{"formula": "Ti₃CN₂", "sg": "P4/nmm, no. 129", "case": "(100)-oriented surface, 9.0 Å thick film", "xc": "HSE06", "remark": "doubtful: it includes the strain energy of another functional's geometry", "surface energy γ [J/m2]": 3.29}
{"formula": "PtCu₄Ga", "sg": "P3̄m1, no. 164", "case": "(101̄0)-oriented surface, 3.6 Å thick film", "xc": "PBEsol", "surface energy γ [J/m2]": 1.64}
{"formula": "Ti₂Rh₆B", "sg": "Fm3̄m, no. 225", "case": "(111)-oriented surface, 9.0 Å thick film", "xc": "r2SCAN", "surface energy γ [J/m2]": 2.46}
{"formula": "SrIrGaO₆", "sg": "P312, no. 149", "case": "(112̄0)-oriented surface, 7.7 Å thick film", "xc": "LDA", "remark": "doubtful: it includes the strain energy of another functional's geometry", "surface energy γ [J/m2]": 1.03}
{"formula": "Sc₅PSe₄", "sg": "I4/m, no. 87", "case": "(100)-oriented surface, 12.8 Å thick film", "xc": "r2SCAN", "surface energy γ [J/m2]": 0.95}
{"formula": "Y₂RuFe₃", "sg": "P6₃/mmc, no. 194", "case": "(101̄0)-oriented surface, 13.1 Å thick film", "xc": "r2SCAN", "remark": "doubtful", "surface energy γ [J/m2]": 1.38}
{"formula": "TlF₃", "sg": "Pnma, no. 62", "case": "(010)-oriented surface, 10.6 Å thick film", "xc": "PET-MAD-S 1.6 (machine-learned potential)", "surface energy γ [J/m2]": 0.32}
{"formula": "Y₅TeSe₅", "sg": "C2/m, no. 12", "case": "(100)-oriented surface, 12.2 Å thick film", "xc": "SevenNet-0 (machine-learned potential)", "surface energy γ [J/m2]": 0.97}
{"formula": "YAlN₂", "sg": "Pna2₁, no. 33", "case": "(100)-oriented surface, 11.9 Å thick film", "xc": "LDA", "remark": "doubtful: it includes the strain energy of another functional's geometry", "surface energy γ [J/m2]": 1.58}
{"formula": "Ti₅Ru₄Rh", "sg": "P4/mmm, no. 123", "case": "(110)-oriented surface, 6.5 Å thick film", "xc": "PET-OMAD-S (machine-learned potential)", "surface energy γ [J/m2]": 2.45}
{"formula": "Gd3CuO6", "sg": "P-1", "case": "(110) surface, 5.9 Å film", "xc": "SevenNet-0+D3(BJ) (machine-learned potential)", "remark": "doubtful: the cells may differ in a second way, such as a distortion that only some of them made, so their differences needn't come from the stated change", "surface energy γ [J/m2]": 1.04}
{"formula": "purple plague (AuAl2)", "sg": "Fm-3m", "case": "(311) surface, 16.3 Å film", "xc": "PBEsol+D3", "remark": "doubtful: it includes the strain energy of another functional's geometry", "surface energy γ [J/m2]": 1.94}